Simulation summary

orthorhombic NbNi₄ (Imma, orthorhombic) was studied in DFT-r2SCAN, where its net magnetic moment μ equals 0.0 μB/atom. orthorhombic Pd₃Ag (Imm2, orthorhombic) was studied in DFT-r2SCAN, where its net magnetic moment μ equals 0.2 μB/atom. molysite (FeCl₃) (R3̄, rhombohedral) was studied in r²SCAN+U+rVV10, where its net magnetic moment μ equals 0.0 μB/atom. Tutton's salt Cs₂Mn(SO₄)₂·6H₂O was studied in r²SCAN+U, where its net magnetic moment μ equals 0.2 μB/atom. monoclinic Hf₄Co₂Zn₅ (P2/m, monoclinic) was studied in DFT-r2SCAN, where its net magnetic moment μ equals 0.0 μB/atom. monoclinic Mg₃FeAl₈Si₁₀O₃₆ (C2, monoclinic) was studied in r²SCAN+U, where its net magnetic moment μ equals 0.1 μB/atom. Ca2FeN2 (Pnma) was studied in DFT-r2SCAN, where its net magnetic moment μ equals 0.0 μB/atom. monoclinic Na₂BaRuF₈ (P2/m, monoclinic) was studied in DFT-r2SCAN, where its net magnetic moment μ equals 0.0 μB/atom. monoclinic Ba₃Zn₂Sb₄ (C2/m, monoclinic) was studied in r²SCAN+rVV10, where its net magnetic moment μ equals 0.0 μB/atom. Within r²SCAN+U, monoclinic Mn₃(PO₄)₂ (P2₁/c, monoclinic) is found to have a net magnetic moment μ of 0.4 μB/atom. Within r²SCAN+U, orthorhombic Na₂AgMnCl₅ (Cmc2₁, orthorhombic) is found to have a net magnetic moment μ of 0.0 μB/atom. monoclinic K₂Mn₂CrO₆ (C2, monoclinic) was studied in r²SCAN+U, where its net magnetic moment μ equals 0.2 μB/atom.